Relaxed structures from a DFT study of S on O's site near the interface of amorphous HfO2 on monolayer MoS2

They can include metastable forms and reference structures, such as a clean host or a free molecule. Learned potentials proposed many of the starting structures, and made any amorphous part.

A periodic cell (H8Hf46Mo16O95S33, charge +3, net moment 1 μB), relaxed in r2SCAN+rVV10:
198
Lattice="12.6898 0 0 0 10.9897 0 0 0 19.6023" pbc="T T T"
S 9.622 9.999 1.195
S 7.871 1.69 1.415
S 11.146 1.708 1.4
S 0.037 4.415 1.446
S 9.527 4.399 1.44
S 11.123 7.124 1.374
S 7.895 7.163 1.43
S 0.074 9.935 1.365
S 1.632 1.695 1.462
S 4.739 1.701 1.501
S 3.19 4.439 1.525
S 6.32 4.422 1.493
S 1.623 7.165 1.456
S 4.739 7.202 1.539
S 3.206 9.944 1.473
S 6.324 9.945 1.487
Mo 9.527 0.772 2.893
Mo 11.136 9.01 2.86
Mo 0.012 0.759 2.961
Mo 6.338 0.773 3.03
Mo 1.59 3.511 3.044
Mo 7.936 3.509 2.995
Mo 11.117 3.51 2.999
Mo 0.012 6.259 2.982
Mo 6.343 6.256 3.044
Mo 9.515 6.256 2.953
Mo 1.604 9.006 2.991
Mo 7.927 9.003 2.988
Mo 3.17 0.771 3.052
Mo 4.761 3.512 3.075
Mo 3.173 6.264 3.074
Mo 4.76 9.026 3.064
S 9.565 9.917 4.412
S 11.067 1.636 4.521
S 7.97 1.667 4.531
S 9.527 4.44 4.543
S 7.958 7.188 4.547
S 11.087 7.21 4.465
S 12.67 9.9 4.48
S 1.54 1.662 4.561
S 4.764 1.671 4.621
S 3.171 4.425 4.641
S 6.38 4.423 4.597
S 12.672 4.445 4.569
S 1.56 7.191 4.58
S 4.776 7.185 4.621
S 3.149 9.923 4.604
S 6.384 9.923 4.592
H 8.871 10.075 6.671
H 11.407 7.312 6.793
O 2.447 1.826 7.242
H 8.955 3.265 7.203
H 6.298 5.249 7.293
O 12.044 2.438 7.417
O 12.152 7.356 7.412
O 11.856 10.538 7.353
O 9.089 10.703 7.37
O 6.647 6.119 7.54
O 3.606 6.499 7.542
Hf 10.68 1.085 7.564
O 1.538 4.599 7.651
O 5.301 3.697 7.772
O 4.264 9.602 7.888
O 8.918 2.682 7.982
O 1.861 9.583 8.035
Hf 3.574 4.616 8.15
Hf 3.047 0.315 8.335
Hf 1.048 2.683 8.347
O 5.105 0.906 8.359
O 7.46 8.886 8.386
Hf 12.61 9.147 8.443
O 11.025 4.762 8.464
Hf 0.059 5.674 8.574
Hf 6.507 2.428 8.701
Hf 3.227 8.011 8.678
Hf 5.911 10.045 8.92
O 1.279 7.316 9.13
Hf 7.139 6.944 9.191
O 7.435 0.538 9.344
O 1.089 0.962 9.373
O 9.03 6.223 9.389
O 10.612 8.722 9.429
Hf 9.019 9.964 9.387
O 10.387 0.622 9.487
O 2.998 3.077 9.523
O 7.431 4.154 9.643
O 5.23 7.89 9.627
Hf 9.552 4.218 9.661
O 3.552 5.499 10.038
O 0.686 4.082 10.068
O 12.083 6.39 10.433
O 0.419 9.546 10.428
O 3.21 10.974 10.374
O 5.896 2.367 10.612
O 11.069 3.025 10.721
O 8.238 8.351 10.683
Hf 10.046 7.253 10.878
O 3.024 8.125 10.886
O 5.965 10.21 10.961
O 6.509 6.105 11.088
O 8.536 2.453 11.205
Hf 0.825 7.719 11.17
Hf 1.153 0.36 11.251
Hf 2.656 3.92 11.273
Hf 4.562 6.662 11.329
Hf 10.255 1.35 11.425
O 10.158 5.239 11.428
O 8.845 10.694 11.4
Hf 7.095 0.949 11.499
Hf 6.753 4.046 11.588
Hf 12.082 4.573 11.666
Hf 3.981 9.953 11.872
O 1.388 5.483 11.975
O 1.701 2.206 12.137
O 11.491 8.127 12.071
O 4.739 4.358 12.172
O 12.02 0.572 12.3
O 5.337 8.377 12.508
Hf 7.401 8.971 12.463
O 2.094 10.18 12.613
O 9.101 7.512 12.952
O 4.555 0.398 13.064
O 8.126 4.568 13.062
O 1.261 7.851 13.1
O 6.763 2.34 13.151
O 3.597 6.581 13.15
O 7.134 10.759 13.268
O 12.197 3.44 13.45
O 9.872 1.5 13.513
O 12.116 5.95 13.635
O 2.669 4.016 13.66
Hf 11.067 7.661 13.922
Hf 1.714 6.04 14.003
O 5.918 5.851 14.146
Hf 1.236 2.641 14.164
Hf 11.493 0.468 14.295
Hf 8.485 2.931 14.357
Hf 4.544 4.391 14.405
Hf 7.951 6.214 14.369
Hf 4.875 7.61 14.439
O 6.986 8.173 14.378
Hf 1.455 9.377 14.426
O 11.997 9.475 14.419
Hf 5.833 0.83 14.477
O 1.081 0.491 14.63
O 3.452 9.099 14.87
O 9.898 6.01 15.049
O 4.65 2.421 15.091
S 9.031 9.866 15.062
Hf 11.469 4.679 15.26
O 0.863 4.547 15.366
O 3.414 5.866 15.44
O 1.262 7.495 15.416
O 7.705 4.451 15.515
O 9.741 8.478 15.471
O 7.513 1.653 15.621
O 12.23 1.9 15.614
O 10.066 3.193 15.679
O 5.668 10.271 15.776
O 9.993 10.885 15.831
O 2.116 2.511 16.108
O 11.828 6.603 16.333
O 7.771 6.909 16.441
O 5.136 7.741 16.437
O 5.182 4.44 16.535
O 1.404 9.691 16.628
Hf 6.949 8.925 16.731
Hf 1.103 0.739 16.824
Hf 3.792 9.532 16.895
Hf 4.113 2.474 17.069
Hf 9.99 7.072 17.051
O 3.17 0.503 17.268
O 11.78 4.216 17.297
Hf 7.077 5.035 17.324
Hf 0.671 7.748 17.258
Hf 11.164 2.275 17.354
Hf 1.175 4.018 17.353
Hf 3.712 6.053 17.442
O 11.847 0.237 17.551
Hf 7.558 1.56 17.629
O 7.971 10.528 17.619
O 1.512 5.964 17.825
O 2.901 7.955 17.773
O 11.354 8.54 17.836
O 5.612 1.572 17.907
O 3.152 4.037 17.994
O 0.486 2.264 18.134
O 9.111 5.614 18.147
Hf 10.104 10.292 18.107
O 9.612 1.368 18.234
O 7.674 3.446 18.205
O 8.816 8.411 18.214
O 5.49 9.348 18.217
O 5.542 6.008 18.491
H 9.442 4.975 18.796
H 5.7 10.053 18.85
H 8.551 8.047 19.081
H 5.65 6.592 19.26

A periodic cell (H8Hf46Mo16O95S33, charge +3, net moment 1 μB), relaxed in r2SCAN+rVV10:
198
Lattice="12.6898 0 0 0 10.9897 0 0 0 19.6023" pbc="T T T"
S 1.367 1.566 1.537
S 4.515 1.569 1.527
S 7.693 1.559 1.498
S 10.887 1.576 1.539
S 6.11 4.293 1.518
S 9.312 4.282 1.526
S 12.479 4.289 1.533
S 1.37 7.044 1.506
S 10.897 7.027 1.478
S 4.51 7.071 1.534
S 7.694 7.051 1.478
S 2.956 9.821 1.507
S 6.104 9.824 1.52
S 9.29 9.845 1.501
S 12.485 9.817 1.472
S 2.941 4.302 1.557
Mo 9.288 6.139 3.038
Mo 1.369 8.884 3.046
Mo 7.699 8.885 3.034
Mo 10.892 8.88 3.007
Mo 2.942 0.647 3.09
Mo 12.467 0.631 3.073
Mo 6.112 0.652 3.076
Mo 9.278 0.653 3.067
Mo 1.36 3.386 3.113
Mo 4.536 3.39 3.094
Mo 7.704 3.39 3.063
Mo 10.888 3.396 3.105
Mo 2.949 6.141 3.091
Mo 6.12 6.143 3.057
Mo 12.473 6.135 3.066
Mo 4.532 8.899 3.077
S 1.338 1.535 4.636
S 10.855 1.534 4.647
S 4.533 1.556 4.649
S 7.693 1.567 4.632
S 6.133 4.322 4.623
S 9.28 4.326 4.629
S 1.364 7.065 4.628
S 4.551 7.065 4.629
S 7.709 7.065 4.596
S 10.862 7.063 4.577
S 2.938 9.796 4.634
S 6.132 9.801 4.628
S 9.3 9.767 4.554
S 12.468 9.765 4.581
S 2.967 4.312 4.668
S 12.465 4.328 4.656
H 8.956 10.126 6.68
H 11.373 7.387 6.854
O 2.496 1.9 7.216
H 8.98 3.326 7.172
H 6.331 5.295 7.304
O 11.91 10.607 7.339
O 12.097 2.502 7.358
O 12.175 7.438 7.397
O 9.15 10.77 7.374
O 6.716 6.167 7.49
O 3.635 6.546 7.53
Hf 10.735 1.151 7.559
O 1.574 4.66 7.609
O 5.346 3.762 7.746
O 4.309 9.666 7.855
O 8.938 2.755 7.96
O 1.911 9.656 8.023
Hf 3.607 4.658 8.127
Hf 3.103 0.39 8.32
O 5.166 0.969 8.313
Hf 1.083 2.745 8.32
O 11.08 4.822 8.424
O 7.543 8.92 8.375
Hf 12.661 9.219 8.441
Hf 0.105 5.747 8.531
Hf 6.565 2.498 8.666
Hf 3.271 8.077 8.653
Hf 5.979 10.091 8.853
O 1.321 7.386 9.107
Hf 7.213 6.969 9.159
O 7.488 0.59 9.297
O 1.116 1.022 9.338
O 9.114 6.301 9.352
O 10.68 8.789 9.43
Hf 9.096 10.031 9.383
O 10.464 0.683 9.475
O 3.039 3.125 9.498
O 7.457 4.279 9.607
Hf 9.592 4.289 9.622
O 5.294 7.912 9.569
O 0.742 4.161 10.016
O 3.606 5.537 10.016
O 3.24 0.056 10.35
O 12.112 6.474 10.391
O 0.458 9.605 10.426
O 5.97 2.431 10.57
O 11.131 3.101 10.644
O 8.321 8.41 10.675
O 3.088 8.189 10.838
Hf 10.124 7.313 10.887
O 5.976 10.255 10.875
O 8.588 2.545 11.112
O 6.594 6.193 11.107
Hf 1.192 0.428 11.225
Hf 2.7 3.991 11.247
Hf 0.866 7.776 11.162
Hf 4.625 6.719 11.274
Hf 7.154 0.977 11.418
Hf 10.319 1.45 11.409
O 10.187 5.297 11.402
O 8.916 10.807 11.364
Hf 6.841 4.097 11.572
Hf 12.125 4.648 11.589
Hf 4.021 10.027 11.847
O 1.402 5.563 11.934
O 1.754 2.274 12.081
O 4.834 4.36 12.149
O 11.525 8.152 12.126
O 12.086 0.666 12.3
Hf 7.406 8.899 12.414
O 5.357 8.41 12.475
O 2.139 10.258 12.587
O 4.587 0.516 12.993
O 9.105 7.538 12.997
O 6.897 2.327 13.104
O 8.193 4.613 13.088
O 3.652 6.555 13.078
O 1.405 7.91 13.05
O 7.062 10.701 13.142
O 12.325 3.646 13.352
O 9.997 1.712 13.458
O 2.727 4.087 13.591
O 12.176 6.134 13.759
Hf 1.74 6.089 13.97
Hf 11.004 7.787 14.021
Hf 1.301 2.723 14.102
O 5.989 5.853 14.127
Hf 11.608 0.56 14.324
Hf 5.882 0.891 14.407
Hf 8.563 2.986 14.358
Hf 4.598 4.424 14.359
Hf 8.015 6.238 14.429
Hf 4.871 7.585 14.387
O 6.992 8.165 14.372
Hf 1.504 9.411 14.389
O 12.072 9.547 14.38
O 1.156 0.555 14.601
S 8.788 10.349 14.601
O 3.511 9.103 14.782
O 4.755 2.474 15.055
O 9.976 6.089 15.114
Hf 11.585 4.73 15.276
O 12.351 2.227 15.405
O 0.978 4.602 15.369
O 3.496 5.904 15.399
O 1.308 7.538 15.382
O 9.921 0.094 15.511
O 7.782 4.508 15.549
O 7.55 1.717 15.617
O 10.107 3.257 15.708
O 5.653 10.317 15.653
O 9.975 8.612 15.871
O 2.266 2.551 16.047
O 5.181 7.745 16.369
O 11.968 6.49 16.501
O 7.859 6.984 16.548
Hf 6.996 8.949 16.451
O 5.268 4.463 16.551
O 1.614 9.717 16.59
Hf 1.316 0.77 16.706
O 11.955 0.234 16.814
Hf 3.868 9.518 16.822
Hf 4.277 2.476 17.061
O 3.34 0.529 17.22
Hf 11.255 2.239 17.195
Hf 10.172 7.065 17.162
Hf 1.277 3.975 17.328
O 11.898 4.154 17.333
Hf 0.859 7.725 17.268
Hf 7.204 5.016 17.375
Hf 3.827 6.01 17.423
Hf 10.296 10.086 17.405
O 8.107 10.324 17.434
Hf 7.719 1.458 17.594
O 1.684 5.896 17.819
O 3.019 7.93 17.767
O 11.761 8.606 17.815
O 5.771 1.528 17.903
O 0.557 2.132 18.04
O 3.263 3.968 18.013
O 9.812 1.139 18.071
O 7.822 3.345 18.146
O 5.611 9.381 18.084
O 9.148 5.578 18.19
O 5.652 6.024 18.5
O 9.487 8.448 18.581
H 5.819 10.165 18.611
H 9.51 4.895 18.77
H 8.588 8.481 18.926
H 5.81 6.722 19.15

A periodic cell (H8Hf46Mo16O95S33, charge +1, net moment 1 μB), relaxed in r2SCAN+rVV10:
198
Lattice="12.6898 0 0 0 10.9897 0 0 0 19.6023" pbc="T T T"
S 11.042 7.028 1.442
S 9.456 9.838 1.426
S 12.655 9.814 1.442
S 1.522 1.575 1.518
S 4.653 1.587 1.535
S 7.811 1.578 1.474
S 11.045 1.581 1.504
S 6.238 4.306 1.519
S 9.449 4.289 1.487
S 12.631 4.295 1.506
S 7.83 7.047 1.461
S 1.526 7.053 1.502
S 4.647 7.089 1.548
S 3.109 9.834 1.508
S 6.241 9.846 1.523
S 3.093 4.316 1.563
Mo 12.614 0.63 3.039
Mo 9.419 0.661 3.006
Mo 7.848 3.405 3.039
Mo 9.434 6.138 3.006
Mo 12.617 6.139 3.038
Mo 1.517 8.892 3.037
Mo 7.846 8.895 2.995
Mo 11.054 8.883 2.965
Mo 3.083 0.659 3.087
Mo 6.252 0.668 3.07
Mo 1.504 3.394 3.095
Mo 4.676 3.402 3.103
Mo 11.025 3.403 3.065
Mo 3.091 6.15 3.097
Mo 6.258 6.151 3.053
Mo 4.679 8.914 3.08
S 11.005 7.073 4.536
S 9.46 9.781 4.493
S 1.466 1.544 4.61
S 10.986 1.534 4.602
S 7.856 1.576 4.596
S 6.287 4.331 4.617
S 9.43 4.332 4.595
S 12.596 4.33 4.624
S 1.492 7.072 4.617
S 4.697 7.076 4.63
S 7.866 7.08 4.566
S 3.079 9.808 4.629
S 6.298 9.811 4.611
S 12.608 9.774 4.554
S 4.676 1.565 4.65
S 3.097 4.319 4.672
H 8.859 10.111 6.634
H 11.389 7.31 6.825
H 9.011 3.302 7.184
O 2.437 1.864 7.254
H 6.299 5.263 7.312
O 11.877 10.555 7.346
O 9.111 10.724 7.334
O 12.06 2.468 7.415
O 12.147 7.373 7.426
Hf 10.695 1.11 7.52
O 6.639 6.148 7.518
O 3.603 6.529 7.516
O 1.526 4.634 7.666
O 5.299 3.721 7.761
O 4.26 9.635 7.848
O 8.966 2.701 7.948
Hf 3.575 4.644 8.137
O 1.851 9.61 8.054
Hf 3.045 0.336 8.329
O 5.102 0.933 8.325
O 7.443 8.923 8.304
Hf 1.048 2.715 8.371
O 11.029 4.805 8.484
Hf 12.582 9.162 8.463
Hf 0.059 5.705 8.612
Hf 6.522 2.444 8.679
Hf 3.238 8.043 8.652
Hf 5.915 10.082 8.892
O 1.295 7.342 9.111
Hf 7.136 6.997 9.163
O 7.448 0.559 9.295
Hf 9.028 9.978 9.347
O 10.408 0.63 9.438
O 1.079 0.988 9.39
O 8.999 6.228 9.421
O 10.611 8.731 9.432
O 3.012 3.112 9.516
O 7.437 4.154 9.59
O 5.221 7.962 9.615
Hf 9.555 4.216 9.678
O 3.57 5.539 10.008
O 0.713 4.13 10.084
O 3.228 0.006 10.348
O 12.104 6.466 10.491
O 0.399 9.547 10.451
O 5.905 2.379 10.582
O 8.204 8.45 10.592
O 11.124 3.047 10.68
Hf 9.975 7.242 10.943
O 3.019 8.144 10.87
O 5.958 10.302 10.927
O 6.454 6.087 10.971
O 8.576 2.485 11.085
Hf 0.904 7.744 11.152
Hf 1.158 0.386 11.267
Hf 2.696 3.95 11.275
Hf 4.565 6.699 11.324
Hf 10.311 1.373 11.354
O 10.195 5.223 11.428
O 8.877 10.723 11.367
Hf 7.152 0.977 11.483
Hf 6.739 4.068 11.538
Hf 12.122 4.59 11.687
Hf 4.057 9.995 11.842
O 1.482 5.565 11.946
O 1.78 2.211 12.119
O 4.726 4.406 12.149
O 11.297 8.186 12.202
O 12.037 0.604 12.292
O 5.394 8.398 12.489
Hf 7.482 8.982 12.489
O 8.63 7.227 12.623
O 2.131 10.154 12.555
O 8.108 4.551 13.009
O 4.524 0.393 13.101
O 6.75 2.37 13.086
O 3.574 6.709 13.142
O 1.051 7.942 13.145
O 7.144 10.818 13.259
O 9.78 1.576 13.363
O 12.286 3.432 13.406
O 12.244 5.907 13.572
O 2.708 4.059 13.654
Hf 1.765 6.047 13.994
Hf 11.684 7.809 14.046
O 5.934 5.858 14.09
Hf 1.327 2.6 14.177
S 9.612 9.37 14.245
Hf 11.246 0.517 14.318
Hf 8.478 2.957 14.303
Hf 7.984 6.251 14.293
Hf 4.583 4.394 14.417
Hf 1.645 9.548 14.445
Hf 5.863 0.838 14.473
Hf 4.932 7.626 14.451
O 6.973 8.229 14.459
O 12.299 9.724 14.633
O 1.695 0.59 14.721
O 9.997 6.338 14.921
O 3.555 9.092 14.918
O 4.695 2.454 15.105
Hf 11.502 4.76 15.209
O 0.894 4.587 15.347
O 3.458 5.888 15.435
O 1.235 7.563 15.374
O 12.436 1.784 15.48
O 10.165 3.255 15.467
O 7.827 4.516 15.486
O 7.47 1.773 15.609
O 5.697 10.313 15.79
O 9.283 9.068 15.88
O 10.166 0.558 15.969
O 2.213 2.634 16.16
O 11.871 6.635 16.308
O 7.834 6.918 16.42
O 5.271 4.486 16.522
O 5.2 7.733 16.453
Hf 7.048 8.929 16.664
O 1.585 9.72 16.686
Hf 1.236 0.772 16.828
Hf 9.998 7.194 16.94
Hf 3.887 9.569 16.938
Hf 4.188 2.541 17.107
Hf 11.197 2.158 17.188
O 11.792 4.161 17.182
O 3.3 0.567 17.336
Hf 1.196 4.057 17.336
Hf 7.179 5.079 17.295
Hf 0.739 7.805 17.257
Hf 3.794 6.085 17.446
O 7.942 10.613 17.476
O 12.02 0.222 17.591
Hf 7.644 1.625 17.612
Hf 10.114 10.358 17.607
O 11.405 8.596 17.687
O 1.53 6.015 17.808
O 2.982 7.963 17.798
O 5.715 1.711 17.983
O 3.216 4.117 18.017
O 0.516 2.305 18.085
O 9.268 5.69 18.067
O 7.847 3.519 18.173
O 8.833 8.487 18.202
O 5.596 9.341 18.217
O 9.695 1.369 18.304
O 5.639 6.013 18.496
H 9.68 5.01 18.615
H 5.842 10.064 18.812
H 8.674 8.209 19.116
H 5.769 6.62 19.239

A periodic cell (H8Hf46Mo16O95S33, charge +4), relaxed in r2SCAN+rVV10:
198
Lattice="12.6898 0 0 0 10.9897 0 0 0 19.6023" pbc="T T T"
S 10.989 7.102 1.448
S 12.587 9.895 1.44
S 1.466 1.649 1.512
S 7.774 1.639 1.472
S 4.605 1.653 1.515
S 10.983 1.66 1.504
S 3.039 4.386 1.545
S 6.197 4.373 1.51
S 9.4 4.358 1.502
S 12.574 4.369 1.508
S 1.466 7.122 1.489
S 7.775 7.121 1.459
S 4.6 7.154 1.529
S 3.053 9.902 1.491
S 6.192 9.908 1.502
S 9.394 9.926 1.452
Mo 9.373 0.733 3.026
Mo 12.559 0.712 3.04
Mo 7.795 3.468 3.043
Mo 6.209 6.222 3.049
Mo 9.378 6.218 3.01
Mo 12.564 6.213 3.041
Mo 1.463 8.963 3.025
Mo 7.796 8.966 3
Mo 10.988 8.96 2.972
Mo 3.033 0.727 3.074
Mo 6.203 0.732 3.058
Mo 1.452 3.467 3.091
Mo 4.627 3.469 3.086
Mo 10.979 3.474 3.077
Mo 3.04 6.222 3.083
Mo 4.625 8.98 3.064
S 10.951 7.147 4.545
S 9.399 9.852 4.516
S 1.422 1.616 4.61
S 4.624 1.633 4.637
S 7.794 1.641 4.605
S 10.943 1.608 4.616
S 6.228 4.398 4.613
S 9.375 4.405 4.604
S 12.552 4.405 4.633
S 1.447 7.147 4.611
S 4.641 7.148 4.622
S 7.806 7.15 4.575
S 12.557 9.849 4.552
S 3.028 9.877 4.618
S 6.235 9.879 4.606
S 3.053 4.389 4.658
H 8.917 10.12 6.693
H 11.385 7.364 6.83
O 2.495 1.853 7.214
H 8.984 3.282 7.174
H 6.33 5.26 7.301
O 11.894 10.579 7.347
O 12.091 2.475 7.389
O 12.173 7.408 7.392
O 9.128 10.756 7.387
O 6.681 6.139 7.516
O 3.643 6.525 7.516
Hf 10.724 1.128 7.575
O 1.577 4.626 7.61
O 5.344 3.722 7.752
O 4.312 9.63 7.862
O 8.954 2.714 7.966
O 1.902 9.615 8.016
Hf 3.613 4.64 8.117
Hf 3.094 0.343 8.314
O 5.152 0.93 8.345
Hf 1.094 2.71 8.319
O 11.063 4.802 8.414
O 7.51 8.916 8.382
Hf 12.65 9.188 8.436
Hf 0.098 5.713 8.516
Hf 3.266 8.043 8.648
Hf 6.547 2.453 8.687
Hf 5.955 10.065 8.91
O 1.32 7.346 9.096
Hf 7.185 6.969 9.161
O 7.471 0.565 9.346
O 9.078 6.267 9.342
O 1.134 0.991 9.355
O 10.655 8.758 9.419
Hf 9.069 10.01 9.394
O 10.444 0.652 9.495
O 3.039 3.105 9.493
O 7.467 4.193 9.62
Hf 9.587 4.258 9.61
O 5.274 7.915 9.601
O 0.731 4.121 10.019
O 3.59 5.524 10.007
O 3.26 10.985 10.347
O 12.105 6.436 10.374
O 0.455 9.572 10.427
O 5.947 2.396 10.6
O 11.103 3.063 10.656
O 8.291 8.381 10.686
Hf 10.091 7.283 10.849
O 3.065 8.152 10.852
O 6.042 10.195 10.962
O 6.562 6.136 11.073
Hf 0.87 7.728 11.139
Hf 1.178 0.391 11.236
O 8.57 2.489 11.192
Hf 2.681 3.961 11.232
Hf 4.608 6.684 11.284
Hf 10.304 1.404 11.427
O 10.176 5.272 11.388
O 8.902 10.746 11.398
Hf 7.138 0.969 11.486
Hf 6.812 4.071 11.569
Hf 12.107 4.616 11.583
O 1.394 5.542 11.931
Hf 4.013 9.976 11.851
O 1.739 2.244 12.087
O 4.793 4.363 12.147
O 11.519 8.124 12.075
O 12.073 0.637 12.336
Hf 7.409 8.971 12.437
O 5.357 8.382 12.498
O 2.149 10.248 12.611
O 4.653 0.464 12.965
O 9.109 7.521 12.986
O 6.823 2.363 13.145
O 8.182 4.593 13.075
O 3.621 6.562 13.091
O 1.339 7.897 13.054
O 7.208 10.763 13.277
O 12.274 3.59 13.352
O 9.952 1.626 13.496
O 2.693 4.066 13.6
O 12.156 6.06 13.701
Hf 11.056 7.725 13.928
Hf 1.727 6.07 13.965
Hf 1.261 2.702 14.096
O 5.955 5.834 14.13
Hf 11.549 0.545 14.356
Hf 5.867 0.864 14.434
Hf 8.522 2.947 14.352
Hf 4.57 4.39 14.352
Hf 7.987 6.208 14.376
Hf 4.851 7.57 14.394
O 6.979 8.144 14.384
Hf 1.466 9.4 14.388
O 12.012 9.522 14.389
O 1.101 0.534 14.611
O 3.465 9.08 14.807
S 8.949 9.801 14.908
O 4.696 2.439 15.06
O 9.94 6.093 15.091
Hf 11.541 4.709 15.259
O 12.319 2.204 15.438
O 0.929 4.595 15.36
O 3.463 5.878 15.401
O 1.255 7.519 15.378
O 9.773 0.02 15.532
O 7.765 4.494 15.536
O 7.527 1.671 15.626
O 10.073 3.229 15.708
O 9.847 8.667 15.723
O 5.627 10.278 15.677
O 2.21 2.539 16.055
O 5.125 7.715 16.397
O 5.242 4.435 16.54
O 11.881 6.517 16.453
O 7.851 6.981 16.549
Hf 6.883 8.914 16.546
O 1.53 9.71 16.595
Hf 1.24 0.77 16.712
O 11.845 0.245 16.831
Hf 3.785 9.514 16.84
Hf 4.21 2.473 17.055
Hf 10.066 7.043 17.125
O 3.264 0.519 17.221
Hf 11.209 2.273 17.225
Hf 0.776 7.728 17.249
Hf 1.23 3.98 17.323
O 11.852 4.181 17.319
Hf 7.153 5 17.354
Hf 3.771 6.017 17.42
O 8.048 10.328 17.495
Hf 7.641 1.461 17.612
Hf 10.202 10.18 17.595
O 11.613 8.622 17.729
O 1.608 5.907 17.796
O 2.94 7.927 17.763
O 5.706 1.518 17.892
O 0.492 2.142 18.048
O 3.211 3.985 17.995
O 9.763 1.162 18.137
O 7.778 3.347 18.14
O 5.505 9.373 18.131
O 9.165 5.551 18.159
O 5.605 6 18.485
O 9.372 8.412 18.533
H 5.706 10.135 18.694
H 9.514 4.904 18.788
H 8.518 8.384 18.982
H 5.726 6.614 19.225
